Computed values

* TiZnRh2 [P4/mmm]: PET-OMAD-S (machine-learned potential) (remark: doubtful: the cell and its end members may not have kept one structure) formation energy referenced to the Pm-3m phases of TiRh3 and TiZn3 -217.4 meV/atom
* Ti2Zn3Rh3 [Fmmm]: LAK (remark: doubtful: it includes the strain energy of another functional's geometry) formation energy referenced to the Pm-3m phases of TiRh3 and TiZn3 -144.2 meV/atom